First-principles data

compound	space group	case	theory	peak p-type ZT at 900 K with the lattice thermal conductivity scaled from 300 K
TiSnO4	P-421m	temperature: 300	derived from AMSET without the carriers' screening of phonons (r²SCAN's bands fitted to HSE06's, with spin-orbit coupling), and from the phonons' Boltzmann equation (r²SCAN+U)	0.0437